Computed values

With vdW-DF3-opt2, we obtain for Au7Cu [I4/mmm] a theoretical energy gap of 0.00 eV. Calculations on Zr5Si4 [R-3m] (biaxially strained by +0.75% in the (0001) plane) with DFT-PBEsol yield a theoretical energy gap of 0.00 eV. Calculations on Ca2LaInSi [I4mm] (biaxially strained by -1% in the (001) plane) with DFT-HSE06 yield a theoretical energy gap of 0.00 eV. Calculations on Zr3TiC2In2 [P3m1] with SOGGA11 yield a theoretical energy gap of 0.00 eV. With DFT-r2SCAN, we obtain for Mg2HgZnSe4 [R3m] a theoretical energy gap of 1.02 eV. Calculations on HfRuNi4 [F-43m] with PBEsol+DMFT yield a theoretical energy gap of 0.00 eV. With DFT-r2SCAN, we obtain for CoAl5 [P-3m1] (constrained to the PtAl5 lattice) a theoretical energy gap of 0.00 eV. With PBEsol+D3(BJ), we obtain for Ga5H9 [I4mm] (at 2 GPa) a theoretical energy gap of 2.01 eV. Calculations on CaRh3Sn2 [P6/mmm] with WC yield a theoretical energy gap of 0.00 eV. With DFT-HSE06, we obtain for SrNa2S2 [I4/mmm] (constrained to the SrAg2S2 lattice) a theoretical energy gap of 3.46 eV. Calculations on CoRu2 [Cmcm] (constrained to the CoNi2 lattice) with HSE03 yield a theoretical energy gap of 0.00 eV. Calculations on Mn5SeTe4 [I-4m2] with DFT-r2SCAN (remark: not the ground state) yield a theoretical energy gap of 0.63 eV. With r2SCAN0, we obtain for AlSiO3 [P-31m] (+1% biaxial strain in the (0001) plane) a theoretical energy gap of 7.91 eV. Calculations on Ba3Sc2Bi4 [C2/m] (biaxially strained by +0.75% in the (100) plane) with evGW0@r2SCAN (remark: doubtful: the step to a band edge, which was taken from another method's bands, may not hold here) yield a theoretical energy gap of 1.19 eV. Calculations on WCrOs [Imma] (constrained to the WCrFe lattice) with DFT-PBEsol yield a theoretical energy gap of 0.00 eV. With DFT-PBEsol, we obtain for Cu3Al5 [C2/m] (at 8 GPa) a theoretical energy gap of 0.00 eV. With DFT-HSE06, we obtain for Y2SeO6 [I-42m] (-3% biaxial strain parallel to (110), zero out-of-plane strain) a theoretical energy gap of 5.63 eV. With TPSS, we obtain for infinite-layer SrCuO2 a theoretical energy gap of 0.00 eV. Experiment gives SrCuO2 (phase not stated) an optical gap of 1.8 eV. Calculations on Cd2Zn2STe3 [R3m] with DSH yield a theoretical energy gap of 1.31 eV. Calculations on C2H12B2N2 [P21/c] with SCAN yield a theoretical energy gap of 6.65 eV. Calculations on Co5Ru2 [C2/m] with DFT-r2SCAN yield a theoretical energy gap of 0.00 eV. Calculations on Cs2SnO2 [P-1] (constrained to the Cs2PbO2 lattice) with DFT-HSE06 yield a theoretical energy gap of 2.30 eV. With DFT-HSE06, we obtain for V2MoAl [P42/mmc] a theoretical energy gap of 0.00 eV. With mBJ, we obtain for MnCd7SeTe7 [Pmm2] a theoretical energy gap of 1.69 eV.